At the DFT-r2SCAN level, copper(II) gallate (CuGa2O4) (P-1, No. 2) shows a V/N of 10.7 Å3/atom.

At the r2SCAN+rVV10 level, KS3ScZn (Cmcm, No. 63) shows a V/N of 22.1 Å3/atom.